Calculated properties

crystal & case & functional & remark & mean static electronic polarizability ⟨α⟩ [Å^3] \\
\hline
gaseous MoCl3(NCMe) & name: (acetonitrile)trichloromolybdenum & ωB97M-V without VV10//ωB97X-D3(BJ) & not checked against measurements & 17.9 \\
gaseous ZrMeCl & name: chloro(methyl)zirconium & ωB97M-V without VV10//ωB97X-D3(BJ) & not checked against measurements; a ground state's spin is unsure & 15.2 \\